r²SCAN+rVV10 gives a polar o-phase (Pca21) HfO2 (111) film with 6 layers of metal ions and vacuum on both sides (polarization along c, 1 OH⁻ adsorbed on the positive surface and 1 H⁺ on the negative surface per 45 Å² cell) (remark: not checked against measurements) a polar displacement in the film's middle as a share of the bulk's (along the bulk's direction) of 103 %, a polar displacement of the cations relative to the anions in the film's middle (in-plane magnitude) of 0.233 Å and a polar displacement of the cations relative to the anions in the film's middle (toward the positive face) of 0.180 Å.